Computed values

Within vdW-DF-cx, Cr2TiTaN4 in #8 is found to have a net magnetic moment of 0.00 μB per atom. Within SevenNet-0 (machine-learned potential), Cd3Hg2S3Te2 in #119 is found to have a volume of 30.2 Å³ per atom. RhFeNi2O6 in #146 (R3 order with 50% unlike pairs) was studied in DFT (r2SCAN), where its density equals 6.344 g/cm³, its mean distance to the nearest neighbour equals 1.939 Å, its lattice constant a equals 4.983 Å and its lattice constant c equals 27.17 Å. CaBi2ZrO6 in R3 was studied in DFT-PBEsol, where its volume equals 14.8 Å³ per atom. Within hybrid DFT (HSE06), Ag2Te2S in #12 is found to have a theoretical band gap of 0.00 eV. Within hybrid DFT (HSE06), Zr8W in #139 (-1% biaxial strain in the (001) plane) is found to have a density of states within about 0.2 eV of the Fermi level of 1.316 states/eV per atom. Zn3Se2Te in #157 was studied in N12, where its theoretical smallest direct gap equals 1.013 eV. Within hybrid DFT (HSE06), Ca3MgZn2N2As2 in #6 is found to have a formation energy of -0.80 eV per atom.